Calculated properties

An In atom (bonded to 6 O; 3.74 Å from the defect) at an O vacancy holding one H (charge -1; as H on metal; the missing O was bonded to 1 In, 1 Ga and 1 Zn; nearest metals In at 1.5 Å, Ga at 1.7 Å, Zn at 1.9 Å, Zn at 3.4 Å and Zn at 3.4 Å) in amorphous InGaZnO4 of low density (5.24 g/cm³) was studied in r²SCAN (remark: not checked against measurements; a learned potential made the glass; metals trap two of the electrons, and in HSE06 such forms are almost never as stable as charge +1; without the cell's charged background, about 0.2 eV higher per unit of positive charge; with the core hole its sign may differ), where its initial-state indium 1s core-electron binding energy minus its mean value in the film without defects equals -0.20 eV and its initial-state In 1s core-level binding energy shift relative to the same atom in the defect-free structure equals -0.24 eV.